Calculated properties

| compound | case | theory | remark | thermochemical threshold at 0 K [eV] |
|---|---|---|---|---|
| gas-phase dissociative ionization e⁻ + GeMe2Br → GeMe2⁺ + Br + 2 e⁻ | - | B2GP-PLYP-D3(BJ)//ωB97X-D3(BJ) | not checked against measurements | 10.40 |
| polar dissociation of an isolated TeOF molecule to TeO⁺ and F⁻ by electron impact | - | B2GP-PLYP-D3(BJ)//ωB97X-D3(BJ) | not checked against measurements | 9.36 |
| gas-phase ion-pair formation e⁻ + AlMe2I → AlMe2⁺ + I⁻ + e⁻ | - | PBE0-D3(BJ)//ωB97X-D3(BJ) | not checked against measurements | 6.94 |
| dissociative electron attachment to gas-phase Co(O)H2 yielding CoH2⁻ + O | - | r²SCAN-D4//ωB97X-D3(BJ) | not checked against measurements; the double hybrid and the other functionals disagree; a species has a lower, rearranged form; the neutral has a lower form | 2.34 |
| gas-phase dissociative attachment (e + Ge(SH) → SH + Ge⁻) | - | r²SCAN-D4//ωB97X-D3(BJ) | not checked against measurements | 2.00 |
| gas-phase ion-pair formation e⁻ + Mo(acac) → Mo⁺ + acac⁻ + e⁻ | acac: acetylacetonato | ωB97M-V//ωB97X-D3(BJ) | not checked against measurements; a ground state's spin is unsure | 7.33 |
| gas-phase dissociative ionization e⁻ + Sn(allyl)Me3 → SnMe3⁺ + allyl + 2 e⁻ | - | ωB97M-V//ωB97X-D3(BJ) | not checked against measurements | 8.64 |
| gas-phase electron-impact dissociative ionization e + CF3CH2OH → CF3⁺ + CH2OH + 2e | parent molecule: 2,2,2-trifluoroethanol | ωB97M-V//ωB97X-D3(BJ) | - | 13.03 |